Task: estimate the DFT-r2SCAN result for Ta2Nb5Pt (space group I4/mmm).
Answer: unscreened plasma energy of free electrons 5.25 eV, least unscreened plasma energy over polarisations 4.41 eV, lowest plasmon 14.09 eV, plasmonic quality −ε1/ε2 at 633 nm 0.37, sunlight absorbed by an opaque piece 31 % and daylight through a 10 nm film 17 %

Q: What does DFT-r2SCAN give for Zr₄AuAlN₂ (space group P6̄m2)?
A: The unscreened plasma energy of free electrons is 3.47 eV, the least unscreened plasma energy over polarisations is 2.14 eV, the lowest plasmon is 15.04 eV, the sunlight absorbed by an opaque piece is 44 %, the daylight through a 10 nm film is 25 % and the width of hyperbolic range is 0.00 eV.

Task: estimate the DFT-r2SCAN result for WRh4Ir2 (space group C2/m).
Answer: unscreened plasma energy of free electrons 5.01 eV, least unscreened plasma energy over polarisations 4.60 eV, plasmonic quality −ε1/ε2 at 633 nm 0.53, sunlight absorbed by an opaque piece 24 %, daylight through a 10 nm film 10 % and width of hyperbolic range 0.00 eV

Task: estimate the r²SCAN+rVV10 result for Sr₂ScHfAs₄ (space group P2/m).
Answer: unscreened plasma energy of free electrons 2.91 eV, least unscreened plasma energy over polarisations 2.23 eV, lowest plasmon 15.22 eV, sunlight absorbed by an opaque piece 62 %, daylight through a 10 nm film 42 % and width of hyperbolic range 0.00 eV

Q: What does DFT-r2SCAN give for ScCu₂As₂ (space group P3̄m1)?
A: The unscreened plasma energy of free electrons is 4.83 eV, the least unscreened plasma energy over polarisations is 4.75 eV, the lowest plasmon is 16.98 eV, the sunlight absorbed by an opaque piece is 53 %, the daylight through a 10 nm film is 44 % and the width of hyperbolic range is 0.00 eV.

Q: What does DFT-r2SCAN give for NbGa₂Al (space group I4/mmm)?
A: The unscreened plasma energy of free electrons is 1.90 eV, the least unscreened plasma energy over polarisations is 1.38 eV, the lowest plasmon is 16.89 eV, the sunlight absorbed by an opaque piece is 49 %, the daylight through a 10 nm film is 19 % and the width of hyperbolic range is 0.06 eV.

Task: estimate the DFT-r2SCAN result for LaPtGe3 (space group P2/m).
Answer: unscreened plasma energy of free electrons 3.68 eV, least unscreened plasma energy over polarisations 2.18 eV, lowest plasmon 14.15 eV, sunlight absorbed by an opaque piece 46 %, daylight through a 10 nm film 25 % and width of hyperbolic range 0.00 eV

Task: estimate the DFT-r2SCAN result for Pr₆Pd₁₃Cd₄ (space group Im3̄m).
Answer: unscreened plasma energy of free electrons 2.78 eV, lowest plasmon 10.75 eV, plasmonic quality −ε1/ε2 at 633 nm 0.05, sunlight absorbed by an opaque piece 44 %, daylight through a 10 nm film 24 % and mean interband ε2 from 800 to 2500 nm 35

Q: What does DFT-r2SCAN give for Ca₂Pd₅Al₂Sn (space group P4/mbm)?
A: The unscreened plasma energy of free electrons is 4.20 eV, the least unscreened plasma energy over polarisations is 3.65 eV, the lowest plasmon is 10.32 eV, the plasmonic quality −ε1/ε2 at 633 nm is 0.71, the sunlight absorbed by an opaque piece is 36 % and the daylight through a 10 nm film is 36 %.

Task: estimate the DFT-r2SCAN result for La₂Ir₄GaP₃ (space group P4̄m2).
Answer: unscreened plasma energy of free electrons 3.41 eV, least unscreened plasma energy over polarisations 2.22 eV, lowest plasmon 16.56 eV, sunlight absorbed by an opaque piece 50 %, daylight through a 10 nm film 31 % and width of hyperbolic range 0.00 eV

Q: What does DFT-r2SCAN give for Cu₃Ga (space group I4/mmm)?
A: The unscreened plasma energy of free electrons is 9.22 eV, the plasmonic quality −ε1/ε2 at 633 nm is 1.8, the sunlight absorbed by an opaque piece is 20 %, the daylight through a 10 nm film is 42 % and the mean interband ε2 from 800 to 2500 nm is 6.0.

Q: What does DFT-r2SCAN give for Ca2YAg (space group P4mm)?
A: The unscreened plasma energy of free electrons is 2.90 eV, the least unscreened plasma energy over polarisations is 2.73 eV, the lowest plasmon is 10.12 eV, the plasmonic quality −ε1/ε2 at 633 nm is 1.2, the sunlight absorbed by an opaque piece is 37 % and the daylight through a 10 nm film is 51 %.